compound, space group, case, functional, remark, result, measured
ordered AlSb0.5As0.5, P-4m2, "Ti-on-Al substitution, alloy with an ordered atomic arrangement", r2SCAN+rVV10 with HSE06 band edges, "spin-orbit coupling matters here, and is left out; less sure for a partly filled d or f shell; this method missed its lab check", transition level above valence band (+1/0) 0.61 eV; transition level below conduction band (+1/0) 0.73 eV, -
cubic diamond (C), -, "B interstitial, total magnetic moment 0 μB for q = -1 and 1 μB for q = -2, metastable configuration at q = -1", DD-r2SCAN, the same atoms are lower as another defect, transition level above valence band (-1/-2) 5.00 eV; transition level below conduction band (-1/-2) 0.59 eV, -
rutile TiO2, P4_2/mnm, In-on-Ti substitution, HSE, "the host's gap is unsure; set by a bond between the host's own atoms, which hardly bind the guest; not checked against measurements", transition level above valence band (+1/-1) 0.50 eV; transition level below conduction band (+1/-1) 2.92 eV, -
Y on Mo's site beside an adatom of H in free-standing monolayer 2H-MoS2, -, -, dielectric-dependent range-separated hybrid r2SCAN, the same atoms are lower as another defect; such values missed their lab check, transition level above valence band (+1/0) 0.41 eV; transition level below conduction band (+1/0) 2.34 eV; transition level relative to the vacuum level (+1/0) -6.25 eV; transition level above valence band (0/-1) 1.30 eV; transition level below conduction band (0/-1) 1.45 eV; transition level relative to the vacuum level (0/-1) -5.36 eV, -
wurtzite BeO, -, Na-on-Be substitution, HSE, a lower state may be missing; the host's gap may be too narrow; not checked against measurements, transition level above valence band (+1/0) 0.64 eV; transition level below conduction band (+1/0) 8.92 eV; transition level above valence band (0/-1) 1.10 eV; transition level below conduction band (0/-1) 8.47 eV, -
Al7BN8, Cm, "Ta interstitial, alloy with an ordered atomic arrangement", r2SCAN with HSE06 band edges, "a lower state may be missing; spin-orbit coupling matters here, and is left out; less sure for a partly filled d or f shell; a charge may not be stable; the carriers may be the host's own; the host's gap may be too narrow", transition level above valence band (-1/-2) 5.07 eV; transition level below conduction band (-1/-2) 0.01 eV, -
ZB GaAs, -, "Cu-on-Ga substitution, spin state with total moment 1 μB for defect charge -1 and 0 μB for defect charge -2", HSE, -, transition level above valence band (-1/-2) 0.52 eV; transition level below conduction band (-1/-2) 0.83 eV, "GaAs (F-43m): defect level above the valence band = 0.14 eV (for Cu, acceptor, second of five levels), defect level above the valence band = 0.156 eV (for Cu, acceptor, Cu on Ga site, charge transition -/2- tentatively assigned)"
2H-MoSe2, P63/mmc, K on Mo's site, G₀W₀@r2SCAN + r2SCAN+rVV10 relaxation energies, not converged with the cell's size; a charge may not be stable; not checked against measurements, transition level above valence band (+1/0) 0.08 eV, -
wurtzite ZnO, P63mc, "Ag on Zn's site next to interstitial H, in its lowest form at each charge", HSE, not checked against measurements, transition level above valence band (+1/0) 0.59 eV; pressure coefficient of the transition level's height above the valence band (+1/0) -2 meV/GPa; pressure coefficient of the transition level's depth below the conduction band (+1/0) 19 meV/GPa, -
single molybdenum atom adsorbed on a suspended MoSi2N4 monolayer, -, -, r2SCAN+rVV10 + spin-orbit coupling, such values missed their lab check, transition level above valence band (+1/0) 0.79 eV; transition level below conduction band (+1/0) 1.11 eV; transition level relative to the vacuum level (+1/0) -4.69 eV, -
Bi3SbTe6, R-3m, "Si-on-Te substitution, ordered alloy, 3-fold Bi-coordinated 6c site, mean host bond length 3.07 Å", HSE, "spin-orbit coupling matters here, and is left out; this method missed its lab check", transition level above valence band (0/-2) 0.36 eV; transition level below conduction band (0/-2) 0.36 eV, -
HfSiO4, I4_1/amd, "Cu-on-Hf substitution, spin state with total moment 1 μB for defect charge -2 and 0 μB for defect charge -3", DD-r2SCAN, -, transition level above valence band (-2/-3) 6.32 eV; transition level below conduction band (-2/-3) 2.27 eV, -
BiSbTe3, P2/m, "Ga-on-Sb substitution, alloy with an ordered atomic arrangement", HSE, "an unsure finite-size correction; a charge may not be stable; a lower state may be missing; spin-orbit coupling matters here, and is left out; this method missed its lab check", transition level above valence band (0/-2) 0.43 eV; transition level below conduction band (0/-2) 0.20 eV, -
diamond cubic Si, Fd-3m, "C-Fe pair (C_Si–Fe_i), total magnetic moment 3 μB for q = +1 and 2 μB for q = 0, metastable configuration at q = +1", DD-r2SCAN, the pair isn't bound at some charges, transition level above valence band (+1/0) 0.51 eV; transition level below conduction band (+1/0) 0.63 eV, -
periclase (MgO), -, "Pt-on-Mg substitution, spin state with total moment 0 μB for defect charge +2 and 1 μB for defect charge +1", HSE, -, transition level above valence band (+2/+1) 2.72 eV; transition level below conduction band (+2/+1) 3.82 eV, -
cubic Y2O3, Ia-3, "Zr-Zr pair (Zr_Y–Zr_Y), lowest-energy structure taken separately for each charge", r²SCAN, the pair may not be bound; not checked against measurements, transition level above valence band (+2/0) 4.06 eV; pressure coefficient of the transition level's height above the valence band (+2/0) 13 meV/GPa; pressure coefficient of the transition level's depth below the conduction band (+2/0) 14 meV/GPa, -
an adatom of Si on free-standing monolayer phosphorene, -, -, rev-vdW-DF2, its spin or shape changed in this method; such values missed their lab check, transition level above valence band (+1/0) -0.20 eV; transition level below conduction band (+1/0) 0.98 eV; transition level relative to the vacuum level (+1/0) -5.36 eV, -
ZrSiO4, I41/amd, interstitial B, r2SCAN with HSE06 band edges, a lower state may be missing; an unsure finite-size correction; the host's gap may be too narrow, transition level above valence band (+3/+1) 4.39 eV; transition level below conduction band (+3/+1) 2.06 eV, -
Ni_i in amorphous GeO2, -, "cell average, taking the minimum-energy configuration from each cell", DD-PBE0 on r2SCAN geometries, not checked against measurements; a learned potential made the glass; charge or spin leaves the guest in some cells; this method may prefer other sites, transition level above valence band (+3/+2) 0.40 eV, -
monoclinic Ga2O3, -, "Hf-vacancy pair (Hf_Ga–V_O), on an Ga site with 6 O neighbours (mean 2.00 Å) and an O site with 4 Ga neighbours (mean 2.01 Å), total moment 1 μB at q = +2 and 0 μB at q = +1, metastable geometry at q = +2 and +1", r²SCAN, one charge is never the lowest (negative U); the pair isn't bound at some charges; this method missed its lab check, transition level above valence band (+2/+1) 1.43 eV; transition level below conduction band (+2/+1) 1.59 eV, -
Si_Se in free-standing monolayer 1T-ZrSe2, -, -, r2SCAN+rVV10 + spin-orbit coupling, depends on the cell's size; a carrier spreads over the cell; such values missed their lab check, transition level above valence band (0/-2) 0.66 eV; transition level below conduction band (0/-2) 0.03 eV; transition level relative to the vacuum level (0/-2) -5.17 eV, -
monoclinic ZrO2, P2_1/c, "Cd-on-Zr substitution, spin state with total moment 1 μB for defect charge -1 and 0 μB for defect charge -2", DD-r2SCAN, one charge is never the lowest (negative U), transition level above valence band (-1/-2) 1.46 eV; transition level below conduction band (-1/-2) 4.55 eV, -
galena (PbS), Fm-3m, Ga on Pb's site, HSE, "spin-orbit coupling matters here, and is left out; a charge may not be stable; this method missed its lab check", transition level above valence band (+1/-1) 0.71 eV; transition level below conduction band (+1/-1) 0.09 eV, -
3C-SiC, F-43m, "Mn-on-Si substitution, spin state with total moment 2 μB for defect charge +1 and 3 μB for defect charge 0", r²SCAN, this method missed its lab check, transition level above valence band (+1/0) 1.08 eV; transition level below conduction band (+1/0) 0.64 eV, -